First-principles data

La3Al2 in P4/mbm, tetragonal; r2SCAN; density of states at the Fermi level: 0.97 per eV per atom
Ba2Rh3 in Cmce; r2SCAN; density of states at the Fermi level: 0.58 per eV per atom
BaCd2 in Imma, orthorhombic; r2SCAN; density of states at the Fermi level: 0.58 per eV per atom
NbRhPdAu in I-4m2, tetragonal; r2SCAN; density of states at the Fermi level: 0.42 per eV per atom